DFT results

LiCaCuF6 (R-3)
functional: r²SCAN
highest magnetic moment on any atom: 1.21 Bohr magnetons
μ_0M_s: 0.00 T
energy advantage of parallel spin alignment over the best alternative arrangement: -3 meV per magnetic atom

Zn4MnO5 (P3m1)
functional: r2SCAN+U
magnetic moment: 0.00 μB/atom

Ta4FeP (I422)
functional: r²SCAN
highest magnetic moment on any atom: 1.65 Bohr magnetons
μ_0M_s: 0.00 T
abs(P(E_F)): 0.0 %
energy advantage of parallel spin alignment over the best alternative arrangement: -62 meV per magnetic atom

CsTlF3 (R-3)
functional: DD-r2SCANH with spin-orbit coupling
DD-r²SCANH E_g(min. direct) − E_g(fundamental): 0.51 eV

CaFeF5 (C2/c)
functional: r²SCAN
highest magnetic moment on any atom: 3.98 Bohr magnetons
μ_0M_s: 0.00 T
energy advantage of parallel spin alignment over the best alternative arrangement: -52 meV per magnetic atom

LiNiS2 (I-42d)
functional: r²SCAN
formation energy: -0.68 eV/atom

CuMn2Ge2O6(OH)4 (P21/c)
functional: r²SCAN
signed distance to the hull of all other phases (positive above): 56 meV atom⁻¹

Sc2Al3F15 (P-6m2)
functional: r²SCAN
average volume per atom: 17.9 Å^3/atom

BaAgP7 (P-1)
functional: HSE
calculated E_g^dir: 2.47 eV

Mg3(O2)4 (R-3m)
functional: r²SCAN
ρ: 2.80 g/cc
signed distance to the hull of all other phases (positive above): 249 meV atom⁻¹
cohesive energy of the solid: 3.92 eV/atom

WOBr4 (I4)
functional: GGA-PBE
ρ: 4.35 g/cc
signed distance to the hull of all other phases (positive above): -26 meV atom⁻¹
cohesive energy of the solid: 3.75 eV/atom

U2Cu3Al (P6_3/mmc)
functional: r²SCAN
average volume per atom: 16.6 Å^3/atom